triclinic Ba3As2P4N8O6 in P-1 (+1.2% strain applied along the [001] axis) was studied in r2SCANh, where its volume per atom equals 13.7 Å3/atom.

tetragonal CuAgCaSi2 in I-4m2 (6 GPa) was studied in HISS, where its volume per atom equals 16.7 Å3/atom.

Within DFT (r2SCAN), InGaB2N4 in I-42m (at 1.5 GPa) is found to have a volume per atom of 9.2 Å3/atom.

Within PBEsol+U, tetragonal Zn3CdSe4 in P-4m2 (biaxial ε∥ = +1.5%, (110) plane) is found to have a volume per atom of 23.7 Å3/atom.

Within DFT (r2SCAN), In3Ga2AlSb6 in P-4m2 is found to have a volume per atom of 32.0 Å3/atom.

Within DFT (LDA), monoclinic Sn2Cd2As2PSb in C2 is found to have a volume per atom of 27.8 Å3/atom.

Lu3Bi2SbO6 in C2/m was studied in hybrid DFT (HSE06), where its volume per atom equals 17.4 Å3/atom.

tetragonal Al2Ni3Mo in P4/mmm was studied in DFT (PBEsol), where its volume per atom equals 12.0 Å3/atom.

monoclinic In2Al2N2PAs in Cm was studied in hybrid DFT (HSE06), where its volume per atom equals 17.9 Å3/atom.

Within PET-OMat-S+D3(BJ) (machine-learned potential), monoclinic TeSe2 in C2 (-2% strain applied along the [010] axis) (remark: doubtful: it relaxed to a cell whose proportions differ from the given one's by over 8%) is found to have a volume per atom of 26.7 Å3/atom.

Cu2CdGeSSe3 in Cm (at 4 GPa) was studied in DFT (r2SCAN), where its volume per atom equals 21.1 Å3/atom.

Within rev-vdW-DF2, rhombohedral PtN2O2 in R-3m (1 GPa) is found to have a volume per atom of 13.3 Å3/atom.

Within DFT (r2SCAN), trigonal Ga3Ba4Si5 in P3m1 is found to have a volume per atom of 26.3 Å3/atom.

Within r2SCAN+D3(BJ)-ATM, HfTiSn4 in I422 is found to have a volume per atom of 24.2 Å3/atom.

rhombohedral Al4InN2P3 in R3m (biaxial ε∥ = +1%, (10-10) plane) was studied in DFT (PBEsol), where its volume per atom equals 17.4 Å3/atom.

orthorhombic ZrBa6Se5S3 in Fmm2 was studied in DFT (r2SCAN), where its volume per atom equals 35.7 Å3/atom.